Calculated properties

Within RPBE, a single Au atom adsorbed on clean NiAl(110) (no chemical reaction with the support) (remark: the same calculation in r2SCAN+rVV10 missed its lab check) is found to have an E_bind vs. free atom (> 0 if bound) of 2.60 eV.
[CuF2(H2O)4]⁺ in aqueous solution (octahedral triplet, two unpaired electrons) was studied in B3LYP-D4/C-PCM with no outer waters, where its harmonic frequency of the highest-energy normal mode equals 3783 cm-1.
Within ωB97M-V/SMD//B3LYP-D4, the aqueous cleavage of the B-O bond of BF2-OSi(OH)3 (a cluster model of borosilicate glass) by H2F3⁻ (3 further explicit waters, etchant at 1 mol/L, associative path) (remark: this method missed its lab check) is found to have a ΔG‡ at 25 °C (maximum rise in G from the reactants or any prior on- or off-path minimum) of 91.1 kJ mol⁻¹, a log10 of the reaction rate per bond in 1/s from the Eyring equation at 25 °C with 1 M etchant of -3.2 and a base-10 logarithm of the second-order rate constant per bond in L/(mol·s) from the Eyring equation at 25 °C and infinite dilution of 8.7.
Sr on In's site in ZnInGaO4 [R3m] (ordered model, charge -1, no free-carrier scattering, 1e20 defects/cm³) was studied in PBEsol (partly with r2SCAN force constants) + T-matrix and Boltzmann transport (remark: the same calculation in r2SCAN missed its lab check on dopants that give free carriers; the defect's scattering is probably a little low; the real, disordered material conducts heat much less well), where its lattice thermal conductivity perpendicular to the c axis at room temperature equals 24.0 W/m-K and its c-axis lattice thermal conductivity κ_L at room temperature equals 15.9 W/m-K.
The etch step (*NH)(*O)2SiF + HF(g) + HF(g) → (*NH)(*O)SiF2 + *OH + HF(g) (HF breaking the Si-O back bond, with a second HF as the proton's relay; NH in place of one of the site's O neighbours) on α-cristobalite SiO2(101) with 4.9 single silanols per nm² (1.63 nm² cell) was studied in transition-state theory on HSE06-D3(BJ)//r2SCAN+rVV10 (remark: r2SCAN+rVV10 missed its lab check on barriers; a higher saddle may lie on the way), where its base-10 logarithm of the first-order rate constant in s⁻¹ for reaction of the adsorbed reactant at 25 °C equals -16.1, its base-10 logarithm of the first-order rate constant in s⁻¹ for reaction of the adsorbed reactant at 250 °C equals -4.2 and its base-10 logarithm of the first-order rate constant in s⁻¹ for reaction of the adsorbed reactant at 600 °C equals 2.1.
Within HSE06 on r2SCAN geometries, an H atom (neighbours In at 1.84 Å (which has 4 O), In at 2.31 Å (5 O); nearest O at 2.52 and 2.80 Å) at an O vacancy holding two H (charge 0; as two H on metals; the missing O was bonded to 2 In and 1 Ga; nearest metals In at 1.8 Å, In at 2.1 Å, Ga at 2.9 Å, In at 3.2 Å and In at 3.5 Å) in amorphous In-Ga-Zn oxide (In:Ga:Zn = 10:1:1) (remark: such values missed their lab check, which had only other elements; a learned potential made the glass) is found to have a C_Q(²H) of 0.038 MHz and a quadrupolar asymmetry of 0.43.
the reaction Ir(EtCp)(cod)* → Ir(cyclo[C(CHCH3)CHCHCHCH])(cod)* + H* on Ir(211) precovered with 5.5 H per nm² (1.82 nm² cell, cod: 1,5-cyclooctadiene) was studied in RPBE//rev-vdW-DF2 (remark: an adsorbate's ring lies on the surface, and has nearly left its metal; the reactant is unbound in this method, so this means little), where its forward activation barrier from the adsorbed reactant equals 0.81 eV.
The reaction NH3(g) → NH2* + H* (dissociative adsorption) at the two atoms of one dimer (bare As and bare As) on bare (001) face of GaAs with the β-type centered (4×4) reconstruction (mid-block dimer, 1.28 nm² periodic cell) was studied in HSE06-D3(BJ)//r2SCAN+rVV10 (remark: not checked against measurements), where its adsorption energy of the reactant before it reacts (negative values mean binding) equals -0.30 eV.
An ordered monolayer of the phosphonic acid C6H2F5O3P (R-PO(OH)2 → RPO3H* + H*, R = pentafluorophenyl, H* on a surface anion) on (-111) face of bare monoclinic HfO2 (areal density 2.29 nm⁻², 1-molecule supercell) was studied in BEEF-vdW on rev-vdW-DF2 geometries (remark: this kind of calculation missed its lab check; such changes were mostly too negative; protons moved, so the layer isn't quite the equation's product), where its coating-induced vacuum level shift without band bending equals 0.06 eV.
gaseous GaCp3⁺ (doublet, rearranged, cation of: tris(cyclopentadienyl)gallium) was studied in ωB97X-D3(BJ), where its minimum Ga-C distance equals 1.973 angstrom.
the cleavage of the Zr–O bond by H2O2 (O–O bond retained) in water for the ZrF3-OZr(OH)3 cluster model of ZrO2 (with 3 extra explicit water molecules and 1 M etchant, route where the new group first attaches to the metal) was studied in LC-ωPBE-D3(BJ)/SMD//B3LYP-D4 (remark: this method missed its lab check; includes the metal's uptake of water; the metal may hold too few waters; forms with a further bridge, which can be much lower, were left out), where its free energy of the pre-reaction complex with respect to the isolated reactants at 25 °C equals -79.4 kJ mol⁻¹, its Gibbs free energy of the first transition state (Zr-O bond formation) relative to the separated reactants at 25 °C equals -56.4 kJ mol⁻¹, its free energy of intermediate 1 (bond not yet cleaved, new ligand other than water bound to the metal) at 25 °C with respect to the separated reactants equals -92.8 kJ mol⁻¹, its G_rel of the 2nd TS (H transfer, 25 °C, reference: reactants at infinite separation) equals -94.2 kJ mol⁻¹ and its Gibbs free energy of the second intermediate (bond intact, new non-water ligand on the metal) relative to the separated reactants at 25 °C equals -113.8 kJ mol⁻¹.
Within rev-vdW-DF2, an ordered monolayer of the thiol C6HF5S (R-SH → RS* + H*, R = pentafluorophenyl, H* on a surface anion) on unpassivated (110) face of rutile-structured TiO2 (areal density 3.49 nm⁻², 2-molecule supercell) (remark: this kind of calculation missed its lab check; sensitive to the slab's thickness; such changes were mostly too negative; not every molecule is bonded to the surface; protons moved, so the layer isn't quite the equation's product) is found to have a coating-induced vacuum level shift without band bending of 0.69 eV.
Within HSE06, a vanadium-for-B substitution in c-BN (charge -1, spin 3/2, about C3v symmetry, nucleus: V with 4 N at 1.85 to 1.86 Å, part of the defect and with the most spin) (remark: not checked against measurements) is found to have a ⁵¹V nuclear quadrupole coupling constant (NQCC) of 10.3 MHz and a η_EFG of 0.00.
Within binary-encounter-Bethe (BEB) theory on G0W0 levels//ωB97X-D3(BJ), gaseous Mo(allyl)2 (name: bis(allyl)molybdenum) (remark: not checked against measurements; a ground state's spin is unsure) is found to have an electron-impact ionization rate constant (Maxwellian EEDF, T_e = 2 eV) of 2.2e-15 m³/s, an electron-impact ionization rate constant (Maxwellian EEDF, T_e = 3 eV) of 1.1e-14 m³/s, an electron-impact ionization rate constant (Maxwellian EEDF, T_e = 5 eV) of 5.2e-14 m³/s and an electron-impact ionization rate constant (Maxwellian EEDF, T_e = 10 eV) of 2.1e-13 m³/s.
Within HSE06 on r2SCAN geometries, an O atom (bonded to 4 In at 2.07 to 2.23 Å) in amorphous In-Zn oxide (In:Zn = 5:1) (defect-free, quenched sample 3) (remark: such values missed their lab check; a learned potential made the glass; the sign means little, as η is near 1) is found to have a ¹⁷O quadrupolar coupling constant C_Q of -1.54 MHz.
the reaction MoCp2Cl2(g) + H2O2(g) → Mo(s) + 5/3 CpH(g) + 5/3 CO(g) + 1/6 O2(g) + 2 HCl(g) was studied in rev-vdW-DF2 (remark: this method missed its lab check, putting depositions too far uphill), where its reaction energy (electronic) equals 1.16 eV, its free energy of reaction, ΔG_r, at 200 °C and a partial pressure of 1 bar for each gas equals -1.89 eV, its free energy of reaction, ΔG_r, at 300 °C and a partial pressure of 1 bar for each gas equals -2.44 eV and its free energy of reaction, ΔG_r, at 400 °C and a partial pressure of 1 bar for each gas equals -2.98 eV.
Within CCSD(T)//ωB97X-D3(BJ), the gas-phase ion-pair formation e⁻ + Mg(EtCp)(NH2) → Mg(EtCp)⁺ + NH2⁻ + e⁻ (remark: not checked against measurements) is found to have a thermochemical threshold at 0 K of 9.30 eV.
Within r2SCAN-D4//ωB97X-D3(BJ), the oxidative addition Ru(CH2CHCHCH2)(CO)2(g) + CH3CH2I(g) → Ru(CH2CHCHCH2)(C2H5)I(CO)2(g) (remark: the same calculation in ωB97M-V missed its lab check on activation energies; backside and radical paths weren't searched) is found to have an enthalpy barrier at 298 K with respect to the free reactants on the singlet potential energy surface of 44.3 kJ mol⁻¹.
The band of the antisymmetric Sn-H stretch of SnH3 bonded to Ge (one mode per cell) at the reacting site after the step SnH4(g) → SnH3* + H* (at neighbouring atoms of two dimers in one row (bare Ge and bare Ge)) on adsorbate-free Si(001)-(2x1) (cell covering 2.4 square nanometres) was studied in rev-vdW-DF2 (remark: the product may have lower forms), where its mean length of the bonds involved in the stretch equals 1.720 angstrom.
Within PBEsol ΔSCF on r2SCAN+rVV10 geometries, a Br atom (bonded to Ti, and to 3 Rh of the surface) of intact adsorbed TiBr4 on bare Rh(111) (coverage 1.01 per nm²) (remark: its lab check passed, but had no case like this; partly dissociated, with a bond stretched by over 18%) is found to have a BE(Br 3d5/2) relative to the Fermi edge with single-line experimental calibration of 69.04 eV.
GaSb:Be (F-43m, N_Be = 2.7×10²⁰ cm⁻³, 1.56% of Ga sites) (host at its undoped r2SCAN+rVV10 lattice constants, with regularly spaced neutral dopants) was studied in r2SCAN, where its average linear lattice strain if the cell were allowed to relax equals -0.145 % and its dopant lattice expansion coefficient β = (Δa/a)/N equals -5.26 Å3.
Within RPBE, an isolated W adatom on 2 ML of pseudomorphic Mo on Ru(0001) (remark: the same calculation in r2SCAN+rVV10 missed its lab check on metal adatoms; the adatom is partly embedded, or the surface buckles under it; the added element's arrangement is assumed) is found to have an energy of adsorption from the free atom (negative for stable adsorption) of -5.789 eV.
Within LDA, (Gd, Si)-codoped HfO2 in the antipolar Pbca structure (12.5% and 6.25% cation substitution, respectively, with compensating vacancies at 3.12% of O sites) (zero pressure, one Hf26Gd4Si2O62 SQS) (remark: not checked against measurements; the polar phase is strongly distorted) is found to have a total energy difference with respect to the polar Pca2_1 polymorph of -3.7 meV per formula unit.
cubic SrTiO3 (Pm-3m) doped with La on 3.7% of the Sr sites (6.2×10²⁰ cm⁻³) (non-SOC calculation, ordered array of neutral impurities, host at its undoped r2SCAN lattice constants) was studied in LAK on r2SCAN geometries (remark: the same calculation in HSE06 missed its lab check; forms that distort the whole host were lower), where its theoretical shift in bandgap energy from the undoped to the doped crystal (host-like band edges) equals 0.072 eV.